interstitial H in non-crystalline In-W oxide of metal ratio In:W = 5:1, mean over sites
functional: HSE06 (relaxed in HSE06)
remark: a learned potential made the glass; not checked against measurements; leaves out levels buried in the valence band, so may be too shallow
filled Kohn-Sham defect level relative to the conduction band minimum (charge -1, as a hydroxyl beside two trapped electrons): -1.48 eV

one H sitting in an O vacancy of amorphous In-Nb oxide having In:Nb = 5:1, mean over sites
functional: HISS
remark: a learned potential made the glass; not checked against measurements; leaves out levels buried in the valence band, so may be too shallow; some of its traps are shallow in r2SCAN, and may ionise in a larger cell
filled Kohn-Sham defect level relative to the conduction band minimum (charge -1): -1.27 eV

oxygen vacancy in amorphous In–Sc–O (In:Sc = 5:1), mean over sites
functional: DD-PBE0
remark: a learned potential made the glass; leaves out levels buried in the valence band, so may be too shallow
filled Kohn-Sham defect level relative to the conduction band minimum (charge 0): -1.78 eV

vacant O site in amorphous SnO2, mean over sites
functional: r²SCAN
remark: a learned potential made the glass; probably too shallow; leaves out levels buried in the valence band, so may be too shallow; some of its traps are shallow in r2SCAN, and may ionise in a larger cell
filled Kohn-Sham defect level relative to the conduction band minimum (charge 0): -0.43 eV

one H sitting in an O vacancy of amorphous Ga-Sn oxide having Ga:Sn = 1:1, mean over sites
functional: HSE06 (relaxed in HSE06)
remark: a learned potential made the glass; not checked against measurements; leaves out levels buried in the valence band, so may be too shallow; some of its traps are shallow in r2SCAN, and may ionise in a larger cell
filled Kohn-Sham defect level relative to the conduction band minimum (charge -1): -0.99 eV

one H sitting in an O vacancy of amorphous In-Sn oxide having In:Sn = 1:1, mean over sites
functional: DD-PBE0
remark: a learned potential made the glass; not checked against measurements; leaves out levels buried in the valence band, so may be too shallow; some of its traps are shallow in r2SCAN, and may ionise in a larger cell
filled Kohn-Sham defect level relative to the conduction band minimum (charge -1): -1.21 eV

interstitial H in non-crystalline Sn-Zn oxide of metal ratio Sn:Zn = 2:1, mean over sites
functional: DD-PBE0
remark: a learned potential made the glass; not checked against measurements; leaves out levels buried in the valence band, so may be too shallow; some of its traps are shallow in r2SCAN, and may ionise in a larger cell
filled Kohn-Sham defect level relative to the conduction band minimum (charge -1, as a hydroxyl beside two trapped electrons): -1.68 eV